Simulation summary

[HSE] YScAlN₃ (P3m1, trigonal), +2.4% uniaxial strain along [1-100]: calculated lowest direct bandgap = 2.627 eV
[r²SCAN] Mo₂TiSi₃ (Amm2, orthorhombic), +1.5% uniaxial strain along [010]: V/N = 14 Å³/atom